cubic YVO3 (space group Pm-3m) / PBE / DOS near EF (about ±0.2 eV): 0.544 states/eV per atom / spin polarization near the Fermi level: 22.93 %